Calculated properties

Formula	Space group	System	Functional	Remark	Result
subsurface B migration toward the (101̄1) surface of Ru	-	boron at 1.5 atoms per nm², moving from its lowest energy minimum at depths of 2.15 to 4.3 Å to its lowest at depths up to 2.15 Å	rev-vdW-DF2 + harmonic transition-state theory	not checked against measurements	log10 of the rate constant in s⁻¹ (200 °C) -4.3; log10 of the rate constant in s⁻¹ (300 °C) -1.3; log10 of the rate constant in s⁻¹ (400 °C) 0.9
GaN(101̄0):NH₂,H (one NH₂ per top Ga, one H per top N) + 8.1 HF nm⁻²	-	in-plane supercell area: 0.99 nm2	r2SCAN+rVV10	-	mean Bader charge (added F bonded to 1 Ga) -0.79 e; mean F-Ga bond length (added F bonded to 1 Ga) 1.855 Å
hexagonal boron nitride	-	oxygen incorporated on the nitrogen sublattice complexed with boron on the nitrogen site, at the measured lattice, charge 0, spin 1/2, about C1 symmetry, nucleus: B with 3 B at 1.55 to 1.58 Å, part of the defect and with the most spin	HSE06	in a test radical the isotropic part was over 25% off the all-electron value	principal ¹¹B hyperfine value (smallest in size) 6.27 MHz; principal ¹¹B hyperfine value (middle in size) 6.46 MHz; principal ¹¹B hyperfine value (largest in size) 79.3 MHz; core-polarization part of the isotropic ¹¹B hyperfine coupling -29.0 MHz
corundum (aluminum oxide)	-	silicon incorporated on the aluminum sublattice, total magnetization (μB): 1 for q = 0, 0 for q = -1, metastable minimum for q = -1	DD-r2SCAN	one charge is never the lowest (negative U); such values missed their lab check	relaxation energy (charge 0, from the geometry of charge -1) 2.00 eV; Huang Rhys factor (charge 0, from the geometry of charge -1) 28; effective phonon energy (charge 0, along the 0/-1 configuration coordinate) 67 meV; relaxation energy (charge -1, from the geometry of charge 0) 1.86 eV; Huang Rhys factor (charge -1, from the geometry of charge 0) 27; effective phonon energy (charge -1, along the 0/-1 configuration coordinate) 64 meV
cation-codoped polar orthorhombic HfO₂ containing Ba (3.12% of cation sites) and W (3.12% of cation sites)	-	0 GPa, Hf₃₀BaWO₆₄ quasirandom supercell, single configuration	PBEsol	-	mean static permittivity (at fixed strain) 24.5; static permittivity along the long axis a (at fixed strain) 21.6; static permittivity along b (at fixed strain) 27.4; static permittivity along the polar axis c (at fixed strain) 24.5
molybdenum (Mo)	Im3̄m, cubic	B_i-O_i defect pair, 108-site cell, d(B–O) = 3.54 Å, 1 host neighbor in common, CN(B–Mo) = 6, CN(O–Mo) = 5	r2SCAN	-	change in the relaxation volume on pairing -0.1 Å³; largest displacement of a host atom 0.48 Å; Bader charge of B -0.98 e; shortest B-Mo distance 1.97 Å; Bader charge of O -1.26 e; shortest O-Mo distance 1.97 Å
α-quartz silicon dioxide	P3₂21, trigonal	native oxygen interstitial complexed with zirconium incorporated on the silicon sublattice, charge -1, spin 1/2, about C1 symmetry, nucleus: Si with 4 O at 1.59 to 1.63 Å, 2.92 Å from the atom with the most spin	r2SCAN on HSE06 geometries	the isotropic part lacks core polarization	isotropic ²⁹Si hyperfine coupling a 1.33 MHz; axial ²⁹Si hyperfine coupling b (A∥ = a + 2b) -0.44 MHz
zinc(II) oxide (ZnO)	-	oxygen-site vacancy complexed with sulfur incorporated on the oxygen sublattice, charge +1, spin 1/2, about Cs symmetry, nucleus: O with 4 Zn at 1.93 to 2.00 Å, 3.71 Å from the atom with the most spin, mean of 2 alike	HSE06	this charge is never the stable one	isotropic ¹⁷O hyperfine coupling a -12.8 MHz; axial ¹⁷O hyperfine coupling b (A∥ = a + 2b) -3.44 MHz; quadrupole coupling eQVzz/h of ¹⁷O -0.87 MHz; field-gradient asymmetry η 0.35; net spin on the atom (in its Voronoi cell) 0.022 electrons; net s spin on the atom (in its PAW sphere) 0.002 electrons
gaseous Zn(SMe)	-	name: (methanethiolato)zinc	G0W0@ωB97X-D3(BJ)//ωB97X-D3(BJ)	not checked against measurements	binding energy of occupied level 1 (counted from the highest, with levels of like energy grouped) 7.9 eV; binding energy of occupied level 2 (counted from the highest, with levels of like energy grouped) 8.8 eV; binding energy of occupied level 3 (counted from the highest, with levels of like energy grouped) 10.1 eV; binding energy of occupied level 4 (counted from the highest, with levels of like energy grouped) 10.8 eV; binding energy of occupied level 5 (counted from the highest, with levels of like energy grouped) 12.5 eV; binding energy of occupied level 6 (counted from the highest, with levels of like energy grouped) 14.9 eV
ionizing electron–WCl₅(OH) collision in the gas phase that yields the WCl₅ cation, a neutral OH fragment and 2 free electrons	-	-	CCSD(T)//ωB97X-D3(BJ)	not checked against measurements; some of this molecule's thresholds have a large triples correction	thermochemical threshold energy at 0 K 11.50 eV
platinum silicide (PtSi)	Pnma, orthorhombic	MnP-type, b < a < c, uniaxial tension along [001], all other stress components relaxed	r2SCAN	in r2SCAN the structure is unstable, or nearly so, even before it's strained	transverse strain (perpendicular to the load and to [100], at 1% tensile strain) -0.4 %; transverse strain (perpendicular to the load and to [100], at 2.5% tensile strain) -1.1 %; transverse strain (perpendicular to the load and to [100], at 5% tensile strain) -2.0 %; transverse strain (perpendicular to the load and to [100], at 7.5% tensile strain) -2.9 %; transverse strain (perpendicular to the load and to [100], at 10% tensile strain) -3.7 %; transverse strain (perpendicular to the load and to [100], at 11.2% tensile strain) -4.1 %
layered hexagonal (held flat) AlN with O on 6.25% of anion sites and compensating vacancies on 2.08% of cation sites	-	clamped to the wurtzite phase's (0001) plane at +3% biaxial strain, Al47N45O3 cell	PBEsol	not checked against measurements	lattice constant a 3.207 Å; lattice constant c 4.245 Å
aluminum nitride (AlN)	-	nitrogen-site vacancy complexed with zirconium incorporated on the aluminum sublattice, net charge +1, electron spin 1/2, roughly Cs local symmetry	r2SCAN on HSE06 geometries	-	net spin on all the Al atoms 0.33 electrons; net spin on all the N atoms 0.22 electrons; net spin on all the Zr atoms 0.45 electrons
uncovered (111) face of rhodium	-	band of the scissor of CH2 bonded to C and Rh (mixed with the antisymmetric deformation of CH3 bonded to C; one mode per cell) at the reacting site after the step ZnEt2 → ZnEt* + Et*, slab model with a cell area of 1.0 nm²	rev-vdW-DF2	not checked against measurements; the product may have lower forms	infrared intensity (per cell, field normal to the surface) 1.8 km/mol
amorphous GaZnO_x (Ga/Zn = 1/5)	-	Ga atom (neighbours O at 1.84, 1.86, 1.88 and 1.88 Å; nearest metal Zn at 2.95 Å), pristine structure from quench run 4	r2SCAN	not checked against measurements; a learned potential made the glass	initial-state Ga 1s binding-energy shift (relative to its element's mean in the defect-free film) 0.19 eV
HfS₂ (P-3m1) with Re replacing 11.1% of the Hf atoms, i.e. 1.7×10²¹ Re atoms per cm³	-	bulk layered host at its undoped r2SCAN+rVV10 lattice constants, regularly spaced neutral dopants, without spin-orbit effects	LAK on r2SCAN+rVV10 geometries	not checked against measurements	band velocity relative to the undoped band's (corrected for the array's band folding, conduction band, at the level that one electron per dopant would reach) 0.96; spectral weight kept by the unfolded band (conduction band, at the level that one electron per dopant would reach) 79 %; share of the band on Re (conduction band, at the level that one electron per dopant would reach) 19 %; share of the band on the replaced atom before doping (conduction band, at the level that one electron per dopant would reach) 8.4 %
C substituting for Si at the coincidence interface of C54 TiSi2(001) with Ta-terminated WC-type TaN(0001)	-	one solute atom per 1.38 nm², matched at 7:19 surface cells, rotated by 4.2°, TaN strained by -1.2% and -1.8%, with a the shortest axis and c the longest	RPBE	not checked against measurements; an idealized interface, with no sites tried inside the TaN	segregation energy from its most stable form, off the lattice sites beside an empty Si site, in bulk TiSi2 (negative if bound) (most stable site) -2.00 eV
(2×2) phase of fcc-site O on Ir(111) at 1/4 ML coverage	-	C atom (bonded to 3 H and C; C-C 1.52 Å; one of 2 alike) of intact adsorbed tBuNH2, adsorbed at an areal density of 0.98/nm²	RPBE ΔSCF on r2SCAN+rVV10 geometries	its lab check passed, but had no case like this	core-level C 1s binding energy (from the Fermi level, calibrated to one measured line) 284.41 eV
cubic SrTiO₃ (Pm-3m) with a 12.5% Y fraction on the Sr sublattice (2.1×10²¹ cm⁻³)	-	periodically repeated neutral dopants, lattice constants fixed at the undoped r2SCAN values, no SOC	LAK on r2SCAN geometries	not checked against measurements; forms that distort the whole host were lower	number of free electrons per dopant 1
amorphous oxide with a metal composition of In:Ga:Zn = 10:1:1	-	O atom (bonded to 4 In at 2.15 to 2.24 Å), pristine structure from quench run 7	HSE06 on r2SCAN geometries	such values missed their lab check; a learned potential made the glass	quadrupole coupling C_Q of ¹⁷O 1.48 MHz
monoclinic zirconium dioxide	-	niobium incorporated on the zirconium sublattice complexed with magnesium incorporated on the zirconium sublattice, lowest-energy configuration for each charge state	HSE06	the pair may not be bound; the supercell may bias an open shell's anisotropy; not checked against measurements	change in formation energy at a hydrostatic volume change of -1.5% (charge -3, Fermi level at the valence band top) 75 meV; change in formation energy at a hydrostatic volume change of +1.5% (charge -3, Fermi level at the valence band top) -24 meV; change in formation energy at -2% biaxial strain in the (001) plane (charge -3, Fermi level at the valence band top) 328 meV; change in formation energy at +2% biaxial strain in the (001) plane (charge -3, Fermi level at the valence band top) -229 meV; change in formation energy at -1% strain under uniaxial stress along [100] (charge -3, Fermi level at the valence band top) 125 meV; change in formation energy at +1% strain under uniaxial stress along [100] (charge -3, Fermi level at the valence band top) -120 meV
MgO	Fm-3m	Ga on Mg's site next to Ti on Mg's site, charge -1, spin 1, about C2v symmetry, nucleus: O with 5 Mg at 2.08 to 2.12 Å and 1 Ti at 2.28 Å, 2.28 Å from the atom with the most spin, mean of 2 alike	r2SCAN on HSE06 geometries	in a test radical the isotropic part was over 25% off the all-electron value	isotropic ¹⁷O hyperfine coupling a -0.35 MHz; axial ¹⁷O hyperfine coupling b (A∥ = a + 2b) -1.02 MHz
LaCu₂Si₂	I4/mmm, tetragonal	-	r2SCAN + spin-orbit coupling + Boltzmann transport	the same calculation in r2SCAN missed its lab check	phonon-limited resistivity at 295 K (along a) 13.1 μΩ cm; phonon-limited resistivity at 295 K (along c) 12.3 μΩ cm; phonon-limited resistivity at 295 K (averaged over directions) 12.8 μΩ cm
substrate-free HfO₂ film 8 cation layers thick, cut parallel to the (1̄01) plane of the monoclinic P21/c crystal	-	NH₃ coverage of 3 per 35 Å² on each side	r2SCAN+rVV10	not checked against measurements	mean cation Bader charge in cation layer 1 (counted from the surface, mean of both faces) 2.62 e; mean cation Bader charge in cation layer 2 (counted from the surface, mean of both faces) 2.66 e; mean cation Bader charge in cation layer 3 (counted from the surface, mean of both faces) 2.65 e; mean cation Bader charge in cation layer 4 (counted from the surface, mean of both faces) 2.65 e
aq. H₂SO₅ oxidation of GeH₂(OH)-SiH₃ (Ge-Si bond, SiGe cluster model)	-	stepwise oxidation mechanism, with 3 additional explicit waters, etchant as a preformed complex at 1 M	r2SCAN-D4/SMD//B3LYP-D4	this method missed its lab check	Gibbs energy of the reactant complex relative to the separated reactants (25 °C) 10.1 kJ/mol; Gibbs energy of the intermediate relative to the separated reactants (with the bond whole, 25 °C) 66.8 kJ/mol; Gibbs energy of the second transition state relative to the separated reactants (Ge-O forms, Ge-Si breaks, O-O breaks and H transfer, 25 °C) 63.0 kJ/mol; Gibbs energy of the product complex relative to the separated reactants (25 °C) -437.9 kJ/mol
the Σ9 (221)[1-10] symmetric tilt grain boundary in fcc Al	-	pulled along its normal at 0 K with the lateral lattice held, 80-site bicrystal 5.6 Å across at its narrowest with boundaries 14 Å apart, 450 eV cutoff	PBEsol	not checked against measurements; a rearranged structure's, as it gave way in part first, so it may depend much on the loading steps; usually a few % past an instability	ideal tensile strength (the highest normal stress) 9.3 GPa
step Al(N,N'-dimethylacetamidinate)I2* → AlI₂* + N,N'-dimethylacetamidinate* on Al-terminated Ni₂Al₃(101̄1)	-	Me-amd: N,N'-dimethylacetamidinate	harmonic transition-state theory on rev-vdW-DF2	this method missed its lab check on barriers; an adsorbate has partly split; only an estimate, as no saddle converged	log10 of the forward rate constant in s⁻¹ (200 °C) 1.3; log10 of the forward rate constant in s⁻¹ (300 °C) 3.5; log10 of the forward rate constant in s⁻¹ (400 °C) 5.1
HfO₂ in the polar orthorhombic Pca2_1 structure with S substituted on 6.25% of the anion sites	-	relaxed lattice, Hf₃₂O₆₀S₄ simulation cell	r2SCAN+rVV10	not checked against measurements	lattice constant a 5.286 Å; lattice constant b 5.101 Å; lattice constant c 5.064 Å
AlSb (F-43m) at a substitutional Sn doping level of 2.7×10²⁰ cm⁻³ (Al-site dopant fraction x = 1.56%)	-	periodic impurity array (q = 0), undoped r2SCAN+rVV10 latt. params., w/o SOC	TASK on r2SCAN geometries	not checked against measurements	magnetic moment per dopant 0.86 μB; magnetic moment on Sn 0.10 μB; magnetic moment on Sn's neighbors 0.34 μB
GaAl7N8	Cm	Pd on Ga's site, an ordered alloy	HSE06	less sure for a partly filled d or f shell; a charge may not be stable; the host's gap may be too narrow	transition level above valence band (+2/+1) 0.16 eV; transition level below conduction band (+2/+1) 5.07 eV
C-type yttria	-	hydrogen interstitial complexed with a hydrogen interstitial, q = +1, S = 1/2, approximately C1 symmetry	DD-PBE0 on HSE06 geometries	this charge is never the stable one	net spin on all the H atoms 0.61 electrons; net spin on all the O atoms 0.39 electrons; net spin on all the Y atoms 0.00 electrons
Al(CH3)Cp adsorbed on Al-terminated NiAl(100)	-	-	rev-vdW-DF2	this method missed its lab check; an adsorbate's ring lies on the surface, and has nearly left its metal	formation energy (against Al(s), CH4(g) and H2(g)) 4.30 eV